Computed values

HSE06 hybrid DFT predicts that Pb4Sn2S2TeSe3 [Amm2] (remark: doubtful: the cell and its end members may not have kept one structure) has an enthalpy of mixing ΔH_mix from the I4/mmm end members Pb2SnSSe2 and Pb2SnSTe2 of 7.708 meV atom⁻¹.
r2SCAN meta-GGA predicts that Pb2SSeSnTe [Cmcm, orthorhombic] (remark: doubtful: the cell and its end members may not have kept one structure) has an enthalpy of mixing ΔH_mix from the I4/mmm end members Pb2SnSSe2 and Pb2SnSTe2 of 14.86 meV atom⁻¹.